DFT results

* argon–niobium neutral-atom pair in isolation, lowest-lying electronic state obtained: scalar-relativistic r2SCAN energy of the highest occupied orbital at an internuclear distance of 2 Å -3.20 eV, energy of the highest occupied orbital at an internuclear distance of 2.2 Å -3.19 eV, energy of the highest occupied orbital at an internuclear distance of 2.4 Å -3.24 eV, energy of the highest occupied orbital at an internuclear distance of 2.6 Å -3.32 eV, energy of the highest occupied orbital at an internuclear distance of 2.8 Å -3.40 eV
* electron-impact ion-pair formation from gas-phase Ru(CO)3(NH3) producing Ru(CO)2(NH3)⁻ and CO⁺: PBE0-D3(BJ)//ωB97X-D3(BJ) (remark: not checked against measurements) E_th (thermochemical, 0 K) 15.16 eV
* the gas-phase reaction InMe2(tBu) → InMe2 + tBu: a collision-limit estimate on ωB97M(2)//PBE0-D3(BJ) (remark: not checked against measurements) log10 of an upper bound on the high-pressure rate constant in s⁻¹ at 200 °C -5.5, log10 of an upper bound on the high-pressure rate constant in s⁻¹ at 300 °C -1.2, log10 of an upper bound on the high-pressure rate constant in s⁻¹ at 400 °C 1.8
* the gas-phase dissociative electron attachment e⁻ + CrO2F → CrOF⁻ + O: r2SCAN-D4//ωB97X-D3(BJ) (remark: not checked against measurements; the double hybrid and the other functionals disagree) E_th (thermochemical, 0 K) 3.67 eV
* HfAl (Cmcm), randomly placed Al vacancies, 6.2 per 100 lattice sites, or 12% of the Al sites: PBEsol root-mean-square displacement of atoms from their ideal lattice positions 0.11 Å, largest principal strain against the perfect crystal at equal volume (in any cell, uncertain by up to 2 points) 1.5 %
* TaI5 + SiH2Cl2 → TaClI4 + SiH2ClI (gas-phase ligand exchange): ωB97X-D3(BJ) activation entropy ΔS‡ at 298 K and 1 bar for the singlet pathway from isolated reactants -180.2 J/(mol K), ZPVE term in the enthalpy barrier for the singlet channel with respect to infinitely separated reactants 2.5 kJ mol⁻¹
* gas-phase reaction Al(CH3)ClF → AlClF + CH3: rev-vdW-DF2//PBE0-D3(BJ) (remark: not checked against measurements) Δ_rH(298 K) 332.8 kJ mol⁻¹
* low-density a-InGaZnO4 (ρ = 4.75 g/cm³), In atom (neighbours O at 2.01, 2.02, 2.16 and 2.63 Å; nearest metal Ga at 2.81 Å; 2.08 Å from the defect) at an O vacancy (charge +1; the missing O was bonded to 2 In and 1 Ga; nearest metals Ga at 1.8 Å, In at 2.1 Å, Zn at 3.3 Å, In at 3.5 Å and In at 3.7 Å): HSE06 on r2SCAN geometries (remark: not checked against measurements; a learned potential made the glass; this method's Ga and In couplings were 30 to 70% too small in two measured radicals; the isotropic part lacks core polarization; this form is never the stable one in HSE06) ¹¹⁵In hyperfine tensor average (A_xx + A_yy + A_zz)/3 1424 MHz, smallest-magnitude eigenvalue of the In-115 hyperfine matrix 1348 MHz, principal hyperfine parameter A_ii of ¹¹⁵In (second largest in magnitude) 1350 MHz, largest-magnitude principal value of the ¹¹⁵In hyperfine tensor 1573 MHz
* amorphous Ga2O3, Ga atom (bonded to 5 O at 1.86 to 2.03 Å), pristine structure from quench run 4: HSE06 on r2SCAN geometries (remark: such values missed their lab check; a learned potential made the glass) ⁷¹Ga quadrupolar coupling constant C_Q 11.9 MHz
* Br loss from adsorbed MoNBr2 to give MoNBr* and Br* on β-Mo2N(001) with Mo/N termination: harmonic transition-state theory on RPBE//rev-vdW-DF2 (remark: the saddle has no imaginary mode on a rigid slab; an earlier saddle may be higher) log10 of the forward rate coefficient in s⁻¹ at 200 °C 7.8, log10 of the forward rate coefficient in s⁻¹ at 300 °C 8.7, log10 of the forward rate coefficient in s⁻¹ at 400 °C 9.3, log10 of the reverse rate constant in s⁻¹ at 300 °C, per site at unit coverages 5.4
* aqueous [Mn(C2H7NO)(H2O)4]²⁺, octahedral, sextet, ligand bound by 1 alcohol OH and 1 amine N, protonated at coordinated alcohol O; ligand, in any protonation state: ethanolamine: ωB97M-V/SMD//B3LYP-D4 with no outer waters ligand amine N–Mn Wiberg bond order 0.20, Wiberg bond order from Mn to the ligand's alcohol OH 0.14, minimum Mn–water Wiberg bond order 0.14, WBI_max(Mn–OH₂) 0.15
* scandium–yttrium neutral-atom pair in isolation, lowest-lying state found, central collision (b = 0), energy in the centre-of-mass frame: scalar-relativistic r2SCAN (remark: not checked against measurements) minimum internuclear distance at a collision energy of 1 eV 1.951 Å, minimum internuclear distance at a collision energy of 3 eV 1.818 Å, minimum internuclear distance at a collision energy of 10 eV 1.593 Å, minimum internuclear distance at a collision energy of 30 eV 1.346 Å, minimum internuclear distance at a collision energy of 100 eV 1.060 Å, minimum internuclear distance at a collision energy of 300 eV 0.813 Å
* MeOH adsorbed on Si(100)-(2×1), with one NH2 and one H on each dimer, and every NH2 on the same side of the row, adsorbed without dissociation, 0.85/nm²: RPBE-D3//r2SCAN+rVV10 (remark: not checked against measurements) adsorption energy E_ads (negative = exothermic) -0.53 eV
* a-Si3N4 with 4.3 NH2/nm² and 4.3 NH/nm², full inhibitor layer of methanethiol (bound by MeSH + NH2* → CH3S* + NH3), inhibitor coverage 3.4 nm⁻² (molecules), 1.16 nm² cell: optB88-vdW//r2SCAN+rVV10 (remark: r2SCAN+rVV10 missed its lab check on layers' densities and losses; one patch of a glass that a learned potential made; the slab has a lower form; this layer may not form) average reaction energy per molecule -0.16 eV, energy change on re-adsorption of the most loosely bound inhibitor molecule -0.05 eV
* oxygen vacancy in a stack of (010)-oriented monoclinic HfO2 between two Pt(111) electrodes, within the monoclinic HfO2 layer, d = 4.5 Å from the electrode's outermost plane, interface 2, 3 Hf neighbours, 9.4×10¹³ cm^-2: HSE06 (remark: one site in one model; includes a wider rearrangement of the stack; run without spin; not checked against measurements) formation energy at the metal gate Fermi level, chemical potential from O2 molecules 4.19 eV, energy cost of moving oxygen from this site to an interstitial site deep in the electrode (negative when favourable) 5.35 eV, O transfer energy from this site to the nearer interface (negative = favourable) 1.78 eV
* bcc Mo(110)/Cl (7.8 at./nm²)/fcc Cu(111) stack, sequence from the lowest layer up, 11:14 near-coincidence of surface cells, strains within 1.7%, 4° rotation between one crystal's close-packed rows and the next's: r2SCAN (remark: an idealized interface) mean Bader charge of the interlayer's Cl atoms -0.59 e, minimum Cl-Cu distance 2.21 Å, minimum Cl-Mo distance 2.40 Å